Simulation summary

the study of doping limits (r2SCAN, against HSE06's band edges) predicts that 3R delafossite CuYO<sub>2</sub> has a Fermi-level limit for hole doping, measured upward from the top of the valence band of -0.04 eV.